crystal  case  functional  remark  integrated s spin density within the atom's PAW sphere [electrons]
amorphous InGaZnO4 of low density (5.53 g/cm³)  H atom (neighbours Zn at 1.62 Å (which has 3 O), Zn at 1.69 Å (3 O); nearest O at 2.75 and 2.84 Å) at an O vacancy holding one H (charge 0; as H on metal; the missing O was bonded to 1 In and 2 Zn; nearest metals Zn at 1.3 Å, Zn at 2.1 Å, In at 2.1 Å, Ga at 3.1 Å and Zn at 3.7 Å)  LAK on r2SCAN geometries  a learned potential made the glass; it may ionize in a larger cell; this form is never the stable one in HSE06  0.026